First-principles data

SnGe3Se2Te2 (Cm), (010) surface, 6.2 Å film by DFT (LDA) (remark: doubtful: it includes the strain energy of another functional's geometry) → surface energy per unit area 0.49 J/m^2
HfO₂ (P4₂/nmc, no. 137), (101) facet, 11.9 Å film by DFT-PBE → average distance from each atom to its closest neighbor 2.053 Å, geometric slab thickness excluding atomic radii 10.51 Å, shortest interatomic distance d_min 2.013 Å
KH3F4 (R-3c), neutral F vacancy (next to 3 H), 32-atom cell by PW91 → calculated maximum gap around the Fermi energy 4.894 eV, calculated E_gap (HOMO-LUMO) 1.008 eV
NiCuAl₄ (P3m1, no. 156), Ge replacing Al (Ge(Al)) (next to 3 Ni), 1 in 16 by DFT-r2SCAN → substitution energy 0.67 eV